First-principles data

rev-vdW-DF2//r²SCAN+rVV10 predicts that EtSH adsorbed on hydroxylated tetragonal SrTiO3(001), SrO-ended, with 3.3 OH that bridge two Sr and 3.3 lattice OH per nm² (coverage 0.83 per nm², reacted: split into C2H5S (on Sr) and H (on O), 1 S-H bond opened) (remark: not checked against measurements; the real surface's reconstruction is left out; the surface is metastable, as it has a lower form; other products may be lower) has a reactive adsorption energy from the gas (negative if exothermic) of -1.05 eV.
DFT (r2SCAN) gives silicon dangling bond with two Si neighbors and one O neighbor, near the interface between Si(001) and SiO2 (1.2 Å into the Si from interface 1, total charge 0, reaction: Si-Cl + H2O → Si-OH + HCl) (remark: one path at one site in one model; an end point may not be fully relaxed; not checked against measurements) an energy of the initial state relative to the neutral passivated site alone and H2O in the gas of -0.48 eV, an energy of the transition state relative to the neutral passivated site alone and H2O in the gas of 0.76 eV and an energy of the final state relative to the neutral passivated site alone and H2O in the gas of 0.62 eV.
r²SCAN ΔSCF on r²SCAN+rVV10 geometries predicts that a C atom (in C4F5; bonded to 2 C, and to O of the surface) of reacted hexafluorobutadiene (split into C4F5 (on O) and F (on Hf)) on aminated monoclinic HfO2(001), with 3.8 bridging NH2 and 3.8 bridging OH per nm² (coverage 0.95 per nm²) (remark: not checked against measurements; the surface is metastable, as it has a lower form; other products may be lower) has a core-level C 1s binding-energy shift (relative to C bonded to 2 C and F in gaseous C4F6) of -3.08 eV, an initial-state part of the C 1s shift (relative to C bonded to 2 C and F in gaseous C4F6) of -1.78 eV and a final-state (screening) part of the C 1s shift (relative to C bonded to 2 C and F in gaseous C4F6) of -1.30 eV.
HSE06 ΔSCF on r²SCAN+rVV10 geometries predicts that a surface O atom (bonded to Si, and to Al of the adsorbate; 0.3 Å below the adsorbate-free surface's top heavy atom) beside the adsorbed product of the step O-AlMe2* + N2O → O-AlMe(OMe)* + N2 (earlier: AlMe3 monomer binds at O-H and loses Me as CH4) on α-cristobalite SiO2(101) surface with 4.9 single silanol groups per nm² (adsorbed at a surface density of 0.61 × 10¹⁴ per cm²) (remark: its lab check passed, but had no case like this; the product may have lower forms) has a core-level O 1s binding energy (from the vacuum level of the adsorbate-free surface, calibrated to one measured line) of 536.74 eV and a core-level O 1s binding-energy shift (relative to the substrate's own line) of -1.21 eV.
ωB97M-V/SMD//B3LYP-D4 with 12 explicit outer waters gives the reaction [Pt(C2H8N2)(H2O)2]²⁺ + C2H8N2 ⇌ [Pt(C2H8N2)2]²⁺ + 2 H2O in aqueous solution (ligand, in any protonation state: ethylenediamine) (remark: this method missed its lab check; the method's mean absolute error on like measurements is 2.5 log units; a structure keeps a stray imaginary mode) a log10 of the binding constant at 25 °C of 23.6 and a standard Gibbs energy of reaction at 25 °C of -134.9 kJ/mol.
r²SCAN+rVV10//rev-vdW-DF2 predicts that the reaction Ta(CH3O)4(NH)* → Ta(CH3O)4* + NH* on N-terminated ε-TaN(10-11) (remark: this method puts whole depositions too far uphill) has a reaction energy (each species adsorbed separately) of -0.96 eV.
HSE06 ΔSCF on r²SCAN geometries predicts that a nearest-neighbor Mg_{Ti}–F_{O} pair in rutile titania (charge -1, atom: O with 2 Ti at 1.85 to 1.89 Å and 1 Mg at 2.04 Å, 2.0 Å from the defect) (remark: such values missed their lab check) has a core-level O 1s binding-energy shift (relative to the perfect crystal) of -0.23 eV.
RPBE on PBEsol geometries predicts that interstitial helium atom at the 1/2⟨111⟩ screw dislocation in tantalum metal in #229 (b = 1/2⟨111⟩, line direction ⟨111⟩, defect spacing of 8.5 Å along the line) (remark: the same calculation in r2SCAN missed its lab check) has a binding energy to the dislocation (positive if they attract) of 0.03 eV.
ωB97M-V//r²SCAN+rVV10 gives the reaction Ga(C2H5)3(g) + NH2* → NH(Ga(C2H5)2)* + C2H6(g) (exchange with a surface group; the two bonds swap partners) at a surface Al atom on H-passivated AlN(0001), except at the reaction site (fractional H surface coverage 0.75, Al-H at a neighbouring site, slab supercell with 1.00 nm² surface area per side) (remark: not checked against measurements; the surface rearranged as it relaxed) a reaction energy (from the separated reactants to the separated products) of -1.29 eV, a reaction energy (from the separated reactants to the adsorbed products, before desorption) of -2.03 eV and a desorption energy of the gaseous product of 0.74 eV.
transition-state theory on r²SCAN+rVV10 predicts that the reaction GeCl4(g) → GeCl3* + Cl* (dissociative adsorption; GeCl3 goes to the Ge rest atom and Cl to the Ge adatom) at an adatom and the nearest rest atom (bare Ge and bare Ge) on clean germanium (111) surface with a 2×2 array of adatoms (in-plane supercell area 1.66 nm²) (remark: this method missed its lab check on barriers; the saddle may be that of another motion) has a log10 of the rate of crossing the barrier in s⁻¹ (from the gas at 1 Torr, per free site, 400 °C) of 4.4 and a log10 of the rate of crossing the barrier in s⁻¹ (from the gas at 1 Torr, per free site, 500 °C) of 4.1.
r²SCAN+rVV10 predicts that the tin(IV) sulfide (10-10) surface in #164 (1T, slab thickness 15.9 Å, relaxed in 1×1, interplanar spacing at the cut 1.06 Å, S outermost on both surfaces) (remark: may be a surface state) has a depth of the highest filled level below the vacuum level of 7.01 eV.
DFT (r2SCAN) gives an Ga atom inserted into amorphous W4N (initially placed in the largest voids and relaxed, averaged over sites) (remark: not checked against measurements; a learned potential made the glass; the glass settled further at some sites) a solution energy (against bulk Ga) of 0.75 eV.
r²SCAN+rVV10 with HSE06 band edges gives interstitial B in galena (PbS) in Fm-3m (in the growth that favours it most, with chemical potentials relative to the elements of -0.15 eV for B) (remark: a lower state may be missing; not checked against measurements) a formation energy with Fermi level at valence band top (charge +3) of 0.87 eV, a formation energy with Fermi level at valence band top (charge +2) of 1.63 eV, a formation energy with Fermi level at valence band top (charge +1) of 2.24 eV and a formation energy with Fermi level in mid gap of 2.07 eV.
r²SCAN+rVV10 gives Ca-doped polar orthorhombic Hf0.75Zr0.25O2 (Pca2₁) with Ca on 6.25% of cation sites and charge-compensating vacancies on 3.12% of O sites (unstressed, one Hf23Zr7Ca2O62 special quasi-random structure, single-domain, long axis labelled 1, positive 3 along the polarization relative to the fluorite parent phase) (remark: not checked against measurements) an elastic constant C11 of 368 GPa, an elastic constant C22 of 375 GPa, an elastic constant C33 of 378 GPa, an elastic constant C23 of 127 GPa, an elastic constant C13 of 119 GPa and an elastic constant C12 of 148 GPa.
hybrid DFT (HSE06) gives Ga-V co-doped m-HfO2 (P21/c), 9.38 cat% Ga and 9.38 cat% V (stress-free, Hf26Ga3V3O64 SQS supercell, one configuration) (remark: not checked against measurements) a shortest edge of the pseudocubic cell of 5.078 Å, a middle edge of the pseudocubic cell of 5.088 Å and a longest edge of the pseudocubic cell of 5.345 Å.
ωB97M-V/SMD//B3LYP-D4 gives the first transition state in the aqueous cleavage of the Ge-Ge bond of Ge(OH)-Ge at a corner of a ten-atom cage cut from germanium and capped with H, as on a (111) face (a cluster model of germanium) by HF (3 further explicit waters, etchant at 1 mol/L, associative path; at this point: Ge-F forms) a Ge-Ge Wiberg bond order (bond to the leaving group) of 0.96, an intrinsic atomic orbital charge on the central Ge of 0.47 e, an intrinsic atomic orbital charge on the leaving Ge of 0.20 e and a Ge-F Wiberg bond order (forming bond) of 0.11.
HSE06 on r²SCAN geometries predicts that an O atom (bonded to 2 In and 1 Ga; 3.18 Å from the defect) at an O vacancy with one H 2.5 Å away (charge -1; as H on metal; the missing O was bonded to 3 In and 1 Zn; the metals nearest to the vacant site are In at 1.6 Å, In at 1.8 Å, Zn at 2.7 Å, In at 2.7 Å and In at 3.3 Å) in amorphous oxide with a metal composition of In:Ga:Zn = 5:1:3 (remark: such values missed their lab check; a learned potential made the glass; metals trap two of the electrons, and in HSE06 such forms are almost never as stable as charge +1) has a quadrupole coupling C_Q of ¹⁷O of 3.76 MHz.
DFT (r2SCAN) gives Zn interstitial migration in dinickel silicide in #62 (lattice parameters b < a < c) a Bader charge of Zn (in the lowest state) of 0.34 e, a magnetic moment of Zn (in the lowest state) of 0 μB, a relaxation volume (in the lowest state) of 20.0 Å³, a shortest Zn-Ni distance (in the lowest state) of 2.35 Å and a shortest Zn-Si distance (in the lowest state) of 2.53 Å.
DFT (r2SCAN) predicts that a freestanding 1.19-nm-thick (111)-oriented thin film of elemental silver in #225 (thickness: 5 atomic layers, top-side adsorbate: ordered O at 6.9 atoms/nm², temperature: 300 K, transport direction: [10-1]) (remark: not checked against measurements; magnetic here, unlike the bulk, perhaps spuriously) has a ballistic conductance per width of 9.13 G₀/nm, a ballistic conductance per cross-sectional area of 0.597 ×10¹⁵ S/m², a ratio to the bulk's ballistic conductance per area of 0.658, a ratio to the bulk's conductivity (at the same constant relaxation time) of 0.463, a share of the ballistic conductance in the majority spin channel of 53 % and a ratio to the clean film's ballistic conductance (along the same crystal direction) of 0.647.
r²SCAN+rVV10 gives the reaction B-N + H2S → B-SH + H-N of one molecule with one B-N bond in a-BN (sp²) (one bond chosen for a low-lying TS, d(B–N) = 1.41 Å, ∠B–N–B = 112° and 123° from this bond, 3 N on the attacked B, 3 B on the leaving N) (remark: this method missed its lab check on reaction energies; the glass is a bond-switching model; other bonds change too; the attacked bond doesn't fully break) a reaction energy (from the free gas and the empty glass, negative if favourable) of 0.12 eV.
RPBE at r²SCAN's lattice predicts that a nearest-neighbor Si_{C}–N_{C} pair in 4H-carborundum in #186 (4H polytype, charge -1, Cs symmetry, atom: the defect's N, with 4 Si as neighbours) (remark: the structure may be metastable in r2SCAN; may depend on the cell's size and k-points) has a single-atom (Einstein) wavenumber (stiffest axis, with all other atoms held) of 682 cm-1.
hybrid DFT (HSE06) gives interstitial O2 in amorphous Ga-Zn-O (Ga:Zn = 5:1) (void-adjacent site where it sits as triplet O2 in charge state 0, neither O bonded to a metal) (remark: a learned potential made the glass; not checked against measurements, and a related check on crystals missed; one site in one model) an effective correlation energy U of 0.37 eV.
RPBE on r²SCAN geometries gives Zn diffusion via vacancies in niobium diboride in #191 (occupying the Nb lattice site, associated with a missing Nb atom) (remark: the same calculation in r2SCAN missed its lab check; an upper bound) an activation energy of diffusion at a fixed vacancy concentration of 5.10 eV.
r²SCAN + one-dimensional multiphonon theory with HSE06 coupling predicts that a nearest-neighbor Bi_{Si}–Au_{Si} pair in elemental silicon (total magnetic moment 0 μB for q = 0 and 1 μB for q = -1) (remark: the spin is unsure; from an extrapolated curve; other routes probably dominate; such values missed their lab check badly, and real capture can be far faster) has a direct multiphonon capture cross-section at 300 K (hole capture at charge -1) of 2e-19 cm².